compound; space group; case; method; average DOS within approximately ±0.2 eV of the Fermi level [states/eV per atom]
Y₅Pd₄In(101) surface; P4/mmm; 3.4 Å film; HSE06; 0.741
ScNiAlN(100) surface; P4/nmm; 5.0 Å film; PBEsol; 0.820